Relaxed structures from a DFT study of interstitial H near the interface of HfSiO4 on Si(001)

They can include metastable forms and reference structures, such as a clean host or a free molecule. Learned potentials proposed many of the starting structures, and made any amorphous part.

A periodic cell (H5Hf19O88Si123, charge +1), relaxed in HSE06:
235
Lattice="10.8885 0 0 0 10.8885 0 -1.2979 0.0441 32.6726" pbc="T T T"
O 1.203 3.918 0.087
O 3.616 6.817 0.105
O 9.268 1.424 0.159
Si 0.261 5.213 0.449
Si 4.84 5.766 0.432
Si 5.632 10.239 0.442
Si 8.124 2.496 0.624
Si 7.436 8.65 0.633
Si 10.364 0.338 0.699
Si 2.558 7.92 0.718
Si 2.289 2.875 0.753
Si 9.338 4.18 1.729
Si 6.5 1.231 1.751
Si 6.461 6.867 1.796
Si 3.853 4.148 1.901
Si 3.853 9.52 1.851
Si 9.192 9.568 1.889
Si 1.114 6.712 2.049
Si 1.051 1.407 2.052
Si 5.219 2.685 3.125
Si 7.9 5.485 3.085
Si 10.558 8.147 3.198
Si 2.482 10.877 3.219
Si 7.859 0.025 3.278
Si 10.586 2.845 3.281
Si 5.133 8.145 3.276
Si 2.514 5.425 3.382
Si 3.848 1.373 4.539
Si 6.575 4.082 4.491
Si 1.101 9.481 4.525
Si 9.231 1.432 4.59
Si 9.197 6.812 4.564
Si 6.507 9.527 4.615
Si 1.076 4.102 4.676
Si 3.832 6.821 4.692
Si 10.595 10.851 5.843
Si 2.511 2.739 5.918
Si 5.229 5.427 5.934
Si 5.157 0.02 5.953
Si 7.877 2.76 5.955
Si 10.587 5.497 5.962
Si 2.433 8.188 5.978
Si 7.867 8.167 5.96
Si 1.3 1.131 7.1
Si 6.513 1.396 7.299
Si 3.838 4.101 7.304
Si 9.174 4.184 7.319
Si 1.054 6.847 7.319
Si 6.516 6.817 7.34
Si 3.806 9.546 7.33
Si 9.251 9.546 7.283
H 0.258 2.048 7.87
Si 7.873 0.018 8.627
Si 2.448 5.482 8.625
Si 5.177 2.753 8.669
Si 7.851 5.499 8.737
Si -0.296 8.203 8.666
Si 5.152 8.181 8.691
Si 2.473 10.865 8.75
Si 10.379 2.967 8.914
Si 3.828 1.419 10.036
Si 3.764 6.827 10.044
Si 6.537 9.556 10.032
Si 9.147 1.349 10.084
Si 6.493 4.104 10.075
Si 1.139 4.17 10.067
Si 9.243 6.869 10.051
Si 1.042 9.525 10.065
Si 5.177 0.043 11.381
Si 2.492 2.78 11.401
Si -0.27 5.518 11.391
Si 5.126 5.483 11.411
Si 2.411 8.174 11.433
Si 7.877 8.202 11.424
Si -0.321 10.901 11.392
Si 7.808 2.718 11.454
Si 1.094 1.389 12.64
Si 9.237 4.126 12.668
Si 3.824 9.565 12.714
Si 3.822 4.135 12.834
Si 1.062 6.822 12.836
Si 6.485 6.84 12.764
Si 9.217 9.566 12.805
Si 6.457 1.358 12.863
Si -0.241 2.769 13.93
Si 2.438 0.049 14.001
Si 7.841 5.412 14.041
Si 5.162 8.254 14.136
Si 5.136 2.759 14.25
Si 2.459 5.486 14.207
Si -0.335 8.185 14.164
Si 7.83 10.87 14.209
Si 9.295 1.459 15.281
Si 1.044 4.049 15.416
Si 9.073 6.834 15.425
Si 1.144 9.569 15.386
Si 3.655 1.391 15.505
Si 3.85 6.887 15.541
Si 6.597 4.085 15.574
Si 6.509 9.499 15.683
Si -0.148 0.196 16.574
Si -0.509 5.318 16.576
Si 5.616 5.889 16.702
Si 8.351 2.975 16.794
Si 2.727 8.541 16.819
Si 4.886 10.799 16.821
Si 1.991 2.445 16.878
Si 7.315 7.552 16.888
O 9.35 4.215 17.22
O 0.882 1.271 17.312
O 3.837 9.651 17.497
H 9.969 10.338 17.596
O 0.302 6.199 17.66
O 5.345 0.817 18.108
O 8.207 2.056 18.096
H 5.228 5.523 18.085
O 2.059 8.222 18.269
O 2.341 2.969 18.36
O 7.632 7.544 18.49
Hf 0.58 7.175 19.307
O 3.148 0.654 19.621
Si 4.779 1.007 19.608
O -0.327 0.454 19.831
O 9.911 8.568 19.769
Hf 3.191 9.431 19.92
Hf 8.828 1.729 19.964
Hf 1.521 2.118 20.01
O 9.812 5.892 20.007
O 4.146 7.744 20.057
O 5.083 2.459 20.218
O -0.118 3.267 20.158
O 4.342 5.061 20.246
O 7.491 0.403 20.306
O 1.952 6.261 20.302
O 1.262 9.219 20.334
O 8.326 3.647 20.445
Hf 8.24 7.298 20.366
Si -0.235 9.849 20.504
O 5.191 10.548 20.477
Si 9.712 4.398 20.724
Si 3.518 6.386 20.717
Si 4.252 3.636 21.004
O 2.711 3.194 21.094
O 7.588 8.995 21.269
Si 6.615 10.369 21.445
O 7.053 6.237 21.66
O 1.385 0.96 21.889
O 9.323 1.661 22.106
O 3.162 9.772 22.058
O -0.623 9.914 22.063
O 9.953 4.743 22.295
O 3.621 6.606 22.293
O 9.29 7.369 22.342
O 4.912 3.888 22.494
O 5.731 9.249 22.608
Si 2.659 0.305 22.721
O 6.914 0.568 22.66
O 3.822 1.362 22.927
Si 8.016 1.669 23.126
Si 9.659 6.047 23.218
Hf 7.345 8.009 23.194
Hf -0.19 0.399 23.315
Hf 6.562 5.042 23.327
Hf 4.135 8.195 23.341
O 7.338 3.11 23.37
O 5.737 6.967 23.894
O 2.087 7.993 24.034
O 8.251 5.914 24.052
O 1.838 10.906 24.099
Hf 4.569 2.692 24.196
O 0.044 6.194 24.173
O 8.906 0.997 24.351
O 7.847 9.134 24.664
Si 1.338 6.821 24.886
O 5.666 1.32 25.022
O -0.24 10.031 24.954
O 5.626 4.388 25.161
O 2.432 5.668 25.224
O 3.959 9.217 25.182
O 3.013 3.125 25.328
Hf 1.729 9.437 25.721
Hf 8.854 10.32 25.799
Si 2.526 4.391 26.21
O 0.953 7.684 26.198
Si 5.906 1.105 26.579
Si 4.517 9.283 26.704
O 7.437 0.673 26.917
O 1.074 4.266 26.937
O -1.066 1.173 26.962
O 5.637 8.177 27.079
O 5.05 10.746 27.084
Hf 5.715 4.43 27.203
O 1.189 10.627 27.22
O 5.641 2.504 27.306
O 3.59 4.609 27.448
O 8.973 9.181 27.415
O 3.155 9.116 27.542
O 7.627 4.724 27.735
Si 0.199 0.772 27.826
O 1.124 2.008 28.403
O 5.182 6.143 28.643
Si 5.786 7.654 28.629
Hf 8.4 1.096 28.675
Hf 0.595 4.087 28.776
O 9.565 3.21 28.88
Si 8.463 8.896 28.909
Si 8.645 4.598 28.98
O 7.369 7.691 29.005
O 3.53 0.839 29.078
O -0.923 5.606 29.061
O -0.597 0.305 29.193
O 7.841 10.271 29.478
Si 2.301 1.688 29.581
O 5.255 3.812 29.559
O 1.614 5.707 29.643
O 4.889 8.555 29.602
Hf 3.68 5.035 29.695
Hf 3.338 9.772 29.665
O 7.18 2.077 29.793
O -1.097 8.504 29.826
O 2.401 3.301 29.891
O 1.6 8.772 29.927
O 7.728 4.553 30.326
Si 6.558 3.402 30.429
Hf 0.168 7.007 30.381
O 1.569 0.661 30.611
Hf 0.186 10.091 30.734
O 3.973 5.377 31.594
O 3.847 10.256 31.577
O -0.936 6.084 31.727
H 6.576 8.288 31.945
O 6.138 3.193 31.969
O 0.415 8.407 32.057
O -1.023 10.765 32.079
H 1.689 2.208 32.338

A periodic cell (H5Hf19O88Si123, net moment 1 μB), relaxed in HSE06:
235
Lattice="10.8885 0 0 0 10.8885 0 -1.2979 0.0441 32.6726" pbc="T T T"
O 9.283 1.425 0.146
O 1.21 3.907 0.074
O 3.616 6.811 0.089
Si 4.84 5.763 0.443
Si 0.268 5.198 0.458
Si 5.639 10.233 0.454
Si 8.135 2.487 0.628
Si 7.438 8.643 0.642
Si 10.369 0.335 0.704
Si 2.563 7.91 0.726
Si 2.292 2.868 0.759
Si 9.342 4.172 1.74
Si 6.515 1.224 1.753
Si 6.462 6.862 1.806
Si 3.857 4.141 1.906
Si 3.856 9.514 1.857
Si 9.198 9.562 1.892
Si 1.056 1.402 2.06
Si 1.12 6.696 2.053
Si 5.231 2.677 3.121
Si 7.902 5.48 3.097
Si 10.567 8.138 3.197
Si 2.485 10.871 3.229
Si 7.869 0.019 3.287
Si 10.592 2.839 3.295
Si 5.135 8.141 3.288
Si 2.519 5.414 3.393
Si 3.857 1.377 4.535
Si 6.574 4.077 4.498
Si 1.094 9.479 4.529
Si 9.237 1.425 4.607
Si 9.202 6.812 4.57
Si 6.513 9.526 4.624
Si 1.085 4.092 4.693
Si 3.831 6.816 4.703
Si 2.52 2.711 5.919
Si 5.227 5.422 5.944
Si 10.614 10.849 5.851
Si 5.156 0.02 5.955
Si 7.881 2.763 5.96
Si 10.586 5.489 5.966
Si 2.431 8.19 5.983
Si 7.872 8.165 5.968
Si 1.338 1.095 7.09
Si 6.514 1.395 7.301
Si 3.828 4.095 7.304
Si 9.172 4.184 7.327
Si 1.054 6.843 7.322
Si 3.812 9.54 7.332
Si 9.255 9.554 7.284
Si 6.52 6.813 7.35
H 0.366 2.048 7.982
Si 7.879 0.024 8.632
Si 2.438 5.472 8.631
Si 5.173 2.754 8.669
Si 7.858 5.494 8.732
Si -0.296 8.207 8.667
Si 5.156 8.175 8.683
Si 2.489 10.849 8.732
Si 10.343 3.002 8.929
Si 3.817 1.417 10.029
Si 3.758 6.828 10.036
Si 9.242 6.869 10.049
Si 6.532 9.562 10.026
Si 9.137 1.376 10.085
Si 6.495 4.106 10.072
Si 1.105 4.187 10.076
Si 1.048 9.536 10.057
Si -0.329 0.024 11.373
Si 5.174 0.051 11.376
Si 2.479 2.791 11.381
Si -0.269 5.535 11.401
Si 5.121 5.485 11.401
Si 2.406 8.178 11.426
Si 7.875 8.21 11.416
Si 7.801 2.717 11.457
Si 1.087 1.397 12.627
Si 9.23 4.135 12.662
Si 3.818 9.572 12.705
Si 3.809 4.14 12.823
Si 1.051 6.845 12.843
Si 6.48 6.846 12.754
Si 9.213 9.581 12.795
Si 6.443 1.371 12.867
Si -0.247 2.776 13.921
Si 2.43 0.058 13.991
Si 7.835 5.419 14.037
Si 5.157 8.263 14.125
Si 5.118 2.767 14.249
Si 2.451 5.497 14.198
Si -0.341 8.21 14.169
Si 7.824 10.881 14.205
Si 9.294 1.468 15.279
Si 1.039 4.057 15.409
Si 9.068 6.845 15.42
Si 1.139 9.592 15.393
Si 3.641 1.397 15.504
Si 3.847 6.894 15.531
Si 6.587 4.093 15.568
Si 6.503 9.506 15.676
Si -0.149 0.217 16.585
Si -0.518 5.323 16.565
Si 5.611 5.898 16.698
Si 8.343 2.985 16.785
Si 2.725 8.546 16.808
Si 4.879 10.805 16.816
Si 1.986 2.46 16.877
Si 7.309 7.56 16.881
O 9.342 4.224 17.22
O 0.87 1.297 17.347
O 3.832 9.657 17.513
H 9.966 10.355 17.603
O 0.294 6.199 17.66
O 5.341 0.824 18.105
O 8.201 2.07 18.097
H 5.223 5.538 18.083
O 2.066 8.217 18.267
O 2.351 2.986 18.36
O 7.625 7.549 18.49
Hf 0.578 7.176 19.297
O 3.145 0.656 19.62
Si 4.776 1.01 19.603
O -0.331 0.458 19.831
O 9.91 8.569 19.767
Hf 3.189 9.427 19.884
Hf 8.825 1.736 19.953
Hf 1.515 2.115 19.985
O 9.807 5.894 20.007
O 4.142 7.743 20.07
O 5.08 2.458 20.222
O -0.124 3.268 20.151
O 7.493 0.405 20.302
O 4.332 5.06 20.251
O 1.944 6.262 20.303
O 1.264 9.229 20.322
Hf 8.237 7.301 20.356
O 8.322 3.65 20.451
Si -0.235 9.852 20.499
O 5.192 10.549 20.469
Si 9.71 4.4 20.721
Si 3.509 6.384 20.721
Si 4.241 3.632 21.005
O 2.702 3.186 21.088
O 7.588 8.997 21.264
Si 6.614 10.372 21.437
O 7.05 6.239 21.658
O 1.38 0.96 21.884
O 3.161 9.772 22.048
O 9.322 1.662 22.105
O -0.622 9.911 22.059
O 9.956 4.745 22.293
O 3.611 6.6 22.298
O 9.286 7.37 22.343
O 4.903 3.886 22.495
O 5.732 9.252 22.603
Si 2.656 0.303 22.71
O 6.912 0.569 22.655
O 3.818 1.361 22.928
Si 8.014 1.67 23.123
Si 9.655 6.047 23.216
Hf 7.341 8.012 23.187
Hf -0.191 0.399 23.308
Hf 6.555 5.045 23.323
Hf 4.127 8.202 23.326
O 7.331 3.109 23.367
O 5.733 6.969 23.885
O 8.247 5.907 24.049
O 2.084 7.991 24.032
O 1.838 10.901 24.091
Hf 4.571 2.688 24.197
O 0.039 6.196 24.174
O 8.903 0.997 24.349
O 7.849 9.132 24.662
Si 1.334 6.821 24.885
O 5.668 1.313 25.021
O -0.241 10.033 24.951
O 5.626 4.387 25.162
O 2.424 5.665 25.225
O 3.962 9.213 25.174
O 3.014 3.125 25.327
Hf 1.734 9.437 25.719
Hf 8.856 10.32 25.797
Si 2.527 4.389 26.213
O 0.95 7.686 26.195
Si 5.907 1.1 26.579
Si 4.516 9.275 26.699
O 7.44 0.674 26.92
O 1.077 4.26 26.944
O -1.064 1.169 26.966
O 5.634 8.166 27.072
O 5.057 10.735 27.08
Hf 5.714 4.424 27.208
O 1.195 10.635 27.208
O 5.631 2.498 27.301
O 3.593 4.61 27.446
O 8.978 9.181 27.414
O 3.151 9.114 27.531
O 7.631 4.712 27.734
Si 0.203 0.769 27.828
O 1.126 2.005 28.409
O 5.187 6.138 28.645
Si 5.791 7.648 28.625
Hf 8.406 1.087 28.68
Hf 0.599 4.083 28.785
O 9.569 3.2 28.883
Si 8.472 8.889 28.909
Si 8.649 4.589 28.981
O 7.374 7.686 28.994
O 3.534 0.837 29.076
O -0.92 5.596 29.06
O -0.59 0.293 29.192
O 7.846 10.262 29.478
Si 2.306 1.684 29.585
O 5.259 3.808 29.556
O 1.618 5.702 29.649
O 4.896 8.555 29.593
Hf 3.684 5.032 29.709
Hf 3.346 9.774 29.682
O 7.179 2.073 29.782
O -1.09 8.495 29.826
O 2.407 3.296 29.893
O 1.612 8.771 29.932
O 7.73 4.546 30.324
Si 6.56 3.395 30.431
Hf 0.174 7 30.402
O 1.577 0.654 30.611
Hf 0.192 10.084 30.745
O 3.979 5.373 31.599
O 3.857 10.252 31.579
O -0.934 6.071 31.728
O 6.144 3.183 31.968
H 6.571 8.28 31.951
O 0.416 8.4 32.06
O -1.019 10.764 32.076
H 1.696 2.204 32.343

A periodic cell (H5Hf19O88Si123, charge -1), relaxed in HSE06:
235
Lattice="10.8885 0 0 0 10.8885 0 -1.2979 0.0441 32.6726" pbc="T T T"
O 9.263 1.447 0.149
O 1.189 3.936 0.082
O 3.595 6.826 0.077
Si 0.248 5.226 0.479
Si 4.823 5.783 0.454
Si 5.631 10.257 0.471
Si 8.116 2.508 0.642
Si 10.354 0.361 0.71
Si 2.556 7.929 0.742
Si 7.43 8.667 0.654
Si 2.272 2.896 0.767
Si 6.493 1.249 1.775
Si 9.325 4.193 1.752
Si 6.45 6.884 1.811
Si 3.838 4.163 1.914
Si 3.846 9.536 1.871
Si 9.19 9.589 1.9
Si 1.046 1.42 2.067
Si 1.107 6.73 2.072
Si 5.195 2.698 3.145
Si 7.882 5.498 3.104
Si 10.563 8.185 3.221
Si 2.469 10.887 3.248
Si 7.866 0.048 3.299
Si 10.579 2.855 3.304
Si 5.129 8.161 3.3
Si 2.507 5.438 3.404
Si 6.556 4.088 4.505
Si 3.822 1.395 4.571
Si 9.232 1.444 4.629
Si 9.193 6.838 4.562
Si 1.074 9.526 4.58
Si 6.508 9.548 4.634
Si 1.08 4.109 4.702
Si 3.825 6.838 4.715
Si 10.624 0.048 5.935
Si 5.221 5.436 5.948
Si 5.154 0.042 5.971
Si 2.472 2.718 5.978
Si 7.884 2.79 5.969
Si 10.577 5.525 5.957
Si 2.425 8.207 5.995
Si 7.874 8.183 5.977
Si 1.148 1.326 7.314
Si 6.531 1.407 7.313
Si 3.821 4.111 7.309
Si 9.204 4.192 7.311
Si 1.065 6.84 7.332
Si 6.526 6.816 7.35
Si 3.802 9.562 7.346
Si 9.26 9.569 7.293
H 9.446 1.599 7.436
Si 10.392 2.535 8.46
Si 2.465 0.012 8.725
Si 7.88 0.017 8.653
Si 5.169 2.753 8.666
Si 2.4 5.425 8.66
Si 7.882 5.494 8.727
Si -0.292 8.205 8.666
Si 5.137 8.166 8.69
Si 0.996 4.002 9.922
Si 3.829 1.411 10.042
Si 3.746 6.795 10.024
Si 6.533 9.54 10.022
Si 9.18 1.342 10.077
Si 6.513 4.096 10.061
Si 9.262 6.857 10.055
Si 1.064 9.534 10.053
Si 2.461 2.803 11.342
Si -0.234 5.456 11.324
Si 5.187 0.035 11.375
Si 7.84 2.704 11.434
Si 5.13 5.468 11.393
Si 2.414 8.159 11.417
Si 7.884 8.192 11.416
Si -0.318 10.89 11.391
Si 1.112 1.385 12.615
Si 9.251 4.128 12.645
Si 6.491 6.827 12.749
Si 3.828 9.556 12.699
Si 6.478 1.352 12.845
Si 3.815 4.11 12.802
Si 1.056 6.788 12.796
Si 9.229 9.551 12.8
Si -0.234 2.756 13.906
Si 2.445 0.042 13.985
Si 7.853 5.402 14.026
Si -0.322 8.16 14.148
Si 5.168 8.247 14.12
Si 5.142 2.746 14.226
Si 2.466 5.473 14.178
Si 7.845 10.862 14.203
Si 9.316 1.45 15.276
Si 1.053 4.036 15.395
Si 9.084 6.821 15.42
Si 1.153 9.561 15.374
Si 3.665 1.378 15.493
Si 3.859 6.872 15.521
Si 6.604 4.072 15.553
Si 6.515 9.49 15.673
Si -0.124 0.193 16.575
Si -0.503 5.296 16.56
Si 5.627 5.877 16.685
Si 8.357 2.967 16.775
Si 2.739 8.527 16.796
Si 4.892 10.789 16.813
Si 2.005 2.441 16.862
Si 7.322 7.543 16.873
O 9.364 4.196 17.228
O 0.9 1.267 17.348
O 3.839 9.643 17.525
H 9.994 10.335 17.6
O 0.306 6.169 17.667
O 5.349 0.812 18.108
O 8.202 2.061 18.096
H 5.242 5.521 18.073
O 2.08 8.199 18.264
O 2.357 2.974 18.352
O 7.631 7.535 18.491
Hf 0.585 7.164 19.285
O 3.153 0.649 19.622
Si 4.783 1.002 19.602
O -0.327 0.454 19.827
O 9.919 8.559 19.765
Hf 3.195 9.416 19.849
Hf 8.829 1.732 19.943
Hf 1.518 2.103 19.962
O 9.81 5.888 20.01
O -0.12 3.26 20.15
O 4.146 7.736 20.083
O 5.085 2.451 20.225
O 7.502 0.399 20.303
O 4.331 5.053 20.258
O 1.944 6.258 20.312
Hf 8.242 7.295 20.35
O 1.273 9.233 20.308
O 8.327 3.644 20.454
Si -0.227 9.846 20.49
O 5.2 10.543 20.469
Si 9.716 4.393 20.72
Si 3.508 6.377 20.729
Si 4.239 3.622 21.004
O 2.701 3.172 21.079
O 7.592 8.991 21.263
Si 6.62 10.368 21.435
O 7.053 6.234 21.66
O 1.381 0.953 21.881
O 3.167 9.766 22.045
O 9.328 1.656 22.105
O -0.614 9.903 22.051
O 9.962 4.739 22.293
O 3.611 6.591 22.307
O 9.288 7.365 22.347
O 4.899 3.878 22.498
O 5.738 9.249 22.603
Si 2.658 0.296 22.704
O 6.916 0.566 22.654
O 3.815 1.358 22.934
Si 8.018 1.667 23.12
Si 9.656 6.04 23.216
Hf 7.343 8.007 23.186
Hf -0.188 0.392 23.302
Hf 6.553 5.042 23.323
Hf 4.125 8.205 23.319
O 7.337 3.107 23.363
O 5.735 6.967 23.884
O 2.083 7.991 24.031
O 8.249 5.896 24.051
O 1.838 10.894 24.087
Hf 4.563 2.688 24.202
O 0.039 6.192 24.176
O 8.904 0.995 24.348
O 7.854 9.127 24.662
Si 1.333 6.822 24.885
O -0.242 10.03 24.948
O 5.668 1.317 25.021
O 5.623 4.385 25.165
O 2.422 5.666 25.225
O 3.967 9.213 25.169
O 3.005 3.127 25.331
Hf 1.737 9.438 25.721
Hf 8.858 10.32 25.797
Si 2.523 4.394 26.218
O 0.946 7.688 26.194
Si 5.907 1.102 26.58
Si 4.512 9.278 26.698
O 7.439 0.675 26.92
O -1.067 1.176 26.965
O 1.074 4.271 26.95
O 5.633 8.172 27.071
O 5.051 10.739 27.078
Hf 5.709 4.426 27.218
O 1.197 10.655 27.193
O 5.628 2.499 27.302
O 3.592 4.616 27.445
O 8.981 9.181 27.414
O 3.142 9.118 27.521
O 7.628 4.718 27.738
Si 0.203 0.778 27.828
O 1.121 2.015 28.414
O 5.183 6.149 28.648
Si 5.789 7.657 28.625
Hf 8.406 1.095 28.683
Hf 0.595 4.097 28.794
O 9.566 3.206 28.887
Si 8.475 8.893 28.911
Si 8.646 4.595 28.988
O 7.373 7.693 28.992
O 3.527 0.848 29.079
O -0.924 5.601 29.069
O -0.589 0.295 29.188
O 7.845 10.268 29.473
Si 2.3 1.695 29.592
O 5.257 3.819 29.552
O 4.895 8.569 29.588
Hf 3.679 5.045 29.722
O 1.614 5.714 29.654
Hf 3.347 9.789 29.704
O 7.172 2.081 29.776
O -1.09 8.502 29.831
O 2.404 3.308 29.895
O 1.614 8.791 29.942
O 7.725 4.55 30.327
Si 6.553 3.4 30.435
Hf 0.174 7.015 30.428
O 1.57 0.671 30.62
Hf 0.185 10.102 30.763
O 3.967 5.391 31.602
O 3.855 10.268 31.586
O -0.944 6.096 31.74
O 6.128 3.19 31.966
H 6.554 8.311 31.956
O 0.407 8.426 32.069
O -1.042 10.795 32.066
H 1.675 2.245 32.34

A periodic cell (H5Hf19O88Si123, net moment 1 μB), relaxed in HSE06:
235
Lattice="10.8885 0 0 0 10.8885 0 -1.2979 0.0441 32.6726" pbc="T T T"
O 1.193 3.933 0.09
O 3.598 6.822 0.095
O 9.254 1.433 0.163
Si 4.826 5.776 0.446
Si 0.249 5.224 0.47
Si 5.627 10.25 0.461
Si 8.111 2.503 0.64
Si 7.43 8.662 0.648
Si 10.353 0.35 0.709
Si 2.551 7.927 0.733
Si 2.274 2.888 0.765
Si 9.327 4.187 1.744
Si 6.487 1.242 1.774
Si 6.451 6.878 1.804
Si 3.841 4.156 1.912
Si 3.845 9.531 1.864
Si 9.186 9.58 1.902
Si 1.043 1.415 2.063
Si 1.104 6.727 2.067
Si 5.191 2.69 3.15
Si 7.886 5.494 3.095
Si 10.557 8.172 3.221
Si 2.471 10.884 3.237
Si 7.859 0.039 3.296
Si 10.578 2.852 3.298
Si 5.127 8.155 3.289
Si 2.506 5.434 3.394
Si 6.559 4.089 4.496
Si 3.811 1.387 4.577
Si 9.233 1.436 4.621
Si 9.188 6.826 4.567
Si 1.088 9.511 4.561
Si 6.501 9.541 4.627
Si 1.076 4.109 4.691
Si 3.826 6.831 4.703
Si 10.634 0.024 5.909
Si 5.222 5.433 5.939
Si 5.15 0.034 5.966
Si 2.455 2.723 5.977
Si 7.878 2.789 5.959
Si 10.576 5.507 5.959
Si 2.427 8.199 5.987
Si 7.866 8.18 5.97
Si 1.124 1.322 7.319
Si 6.525 1.403 7.304
Si 3.828 4.101 7.298
Si 9.204 4.172 7.33
Si 1.054 6.845 7.32
Si 6.522 6.814 7.344
Si 3.792 9.562 7.34
Si 9.259 9.563 7.282
H 9.858 1.746 7.414
Si 7.881 0.018 8.642
Si 10.517 2.687 8.622
Si 2.437 5.463 8.628
Si 5.173 2.752 8.665
Si 7.872 5.49 8.728
Si -0.293 8.208 8.664
Si 5.141 8.176 8.685
Si 2.452 10.893 8.732
Si 3.832 1.404 10.033
Si 1.1 4.097 9.992
Si 3.761 6.812 10.035
Si 9.252 6.862 10.045
Si 6.536 9.543 10.021
Si 9.19 1.358 10.053
Si 6.506 4.096 10.064
Si 1.059 9.527 10.059
Si -0.26 5.475 11.344
Si 5.185 0.032 11.374
Si 7.835 2.702 11.426
Si 2.485 2.778 11.369
Si 5.132 5.471 11.398
Si 2.414 8.161 11.423
Si 7.881 8.193 11.415
Si -0.322 10.891 11.381
Si 1.1 1.38 12.622
Si 9.243 4.117 12.65
Si 3.828 9.555 12.704
Si 6.476 1.35 12.842
Si 3.821 4.12 12.813
Si 1.061 6.791 12.803
Si 6.488 6.831 12.753
Si 9.223 9.555 12.796
Si -0.237 2.758 13.914
Si 2.442 0.041 13.988
Si 7.849 5.402 14.027
Si -0.327 8.162 14.143
Si 5.165 8.246 14.126
Si 5.144 2.746 14.227
Si 2.463 5.473 14.188
Si 7.838 10.86 14.201
Si 9.306 1.449 15.273
Si 1.049 4.036 15.402
Si 9.08 6.822 15.416
Si 1.149 9.555 15.37
Si 3.663 1.381 15.492
Si 3.854 6.875 15.528
Si 6.602 4.073 15.556
Si 6.512 9.49 15.675
Si -0.136 0.185 16.564
Si -0.505 5.302 16.564
Si 5.623 5.876 16.688
Si 8.354 2.965 16.78
Si 2.732 8.529 16.804
Si 4.888 10.79 16.814
Si 1.999 2.435 16.864
Si 7.319 7.542 16.876
O 9.356 4.201 17.218
O 0.896 1.256 17.317
O 3.836 9.644 17.508
H 9.984 10.33 17.591
O 0.302 6.18 17.661
O 5.344 0.811 18.105
O 8.205 2.054 18.093
H 5.238 5.513 18.073
O 2.066 8.209 18.262
O 2.344 2.964 18.352
O 7.632 7.534 18.486
Hf 0.581 7.166 19.293
O 3.149 0.649 19.62
Si 4.779 1.002 19.602
O -0.328 0.451 19.826
O 9.913 8.561 19.765
Hf 3.19 9.421 19.882
Hf 8.828 1.727 19.951
Hf 1.518 2.109 19.987
O 9.809 5.888 20.007
O 4.145 7.738 20.065
O 5.082 2.453 20.219
O -0.121 3.262 20.153
O 7.495 0.398 20.303
O 4.337 5.055 20.251
O 1.947 6.257 20.303
O 1.266 9.222 20.319
O 8.325 3.643 20.446
Hf 8.239 7.294 20.356
Si -0.233 9.845 20.495
O 5.194 10.543 20.471
Si 9.712 4.393 20.721
Si 3.513 6.38 20.72
Si 4.245 3.627 21.003
O 2.706 3.182 21.085
O 7.587 8.99 21.264
Si 6.615 10.366 21.438
O 7.051 6.233 21.659
O 1.381 0.954 21.883
O 3.163 9.767 22.048
O 9.324 1.656 22.103
O -0.621 9.906 22.055
O 9.954 4.739 22.293
O 3.614 6.6 22.296
O 9.287 7.365 22.342
O 4.904 3.881 22.495
O 5.733 9.248 22.605
Si 2.656 0.298 22.71
O 6.913 0.566 22.655
O 3.815 1.358 22.93
Si 8.015 1.667 23.12
Si 9.655 6.042 23.216
Hf 7.342 8.006 23.188
Hf -0.192 0.393 23.307
Hf 6.556 5.04 23.325
Hf 4.128 8.199 23.33
O 7.337 3.108 23.365
O 5.733 6.965 23.888
O 2.083 7.99 24.032
O 8.248 5.905 24.05
O 1.835 10.897 24.09
Hf 4.56 2.689 24.199
O 0.039 6.192 24.173
O 8.903 0.994 24.347
O 7.849 9.13 24.661
Si 1.333 6.821 24.885
O 5.662 1.318 25.022
O -0.244 10.03 24.95
O 5.622 4.384 25.163
O 2.423 5.666 25.225
O 3.959 9.214 25.177
O 3.004 3.125 25.331
Hf 1.73 9.437 25.721
Hf 8.853 10.319 25.798
Si 2.52 4.391 26.216
O 0.946 7.685 26.195
Si 5.902 1.103 26.58
Si 4.51 9.28 26.703
O 7.434 0.674 26.918
O 1.07 4.268 26.946
O -1.071 1.174 26.965
O 5.63 8.174 27.077
O 5.046 10.742 27.082
Hf 5.708 4.427 27.211
O 1.189 10.643 27.205
O 5.631 2.501 27.305
O 3.587 4.611 27.448
O 8.973 9.18 27.414
O 3.144 9.118 27.534
O 7.623 4.72 27.739
Si 0.197 0.775 27.827
O 1.117 2.011 28.411
O 5.178 6.145 28.647
Si 5.783 7.654 28.629
Hf 8.398 1.095 28.68
Hf 0.59 4.092 28.787
O 9.56 3.208 28.885
Si 8.465 8.894 28.91
Si 8.64 4.596 28.988
O 7.367 7.691 28.999
O 3.521 0.842 29.081
O -0.929 5.603 29.069
O -0.597 0.298 29.191
O 7.838 10.268 29.475
Si 2.294 1.692 29.59
O 5.251 3.814 29.558
O 4.888 8.56 29.597
Hf 3.675 5.039 29.711
O 1.609 5.711 29.651
Hf 3.339 9.78 29.688
O 7.171 2.078 29.786
O -1.098 8.503 29.83
O 2.397 3.305 29.895
O 1.602 8.784 29.938
O 7.721 4.55 30.33
Si 6.55 3.399 30.435
Hf 0.165 7.011 30.408
O 1.562 0.669 30.62
Hf 0.179 10.098 30.752
O 3.964 5.385 31.6
O 3.848 10.264 31.584
O -0.947 6.093 31.738
O 6.127 3.189 31.971
H 6.564 8.306 31.954
O 0.406 8.418 32.066
O -1.042 10.782 32.074
H 1.675 2.23 32.342
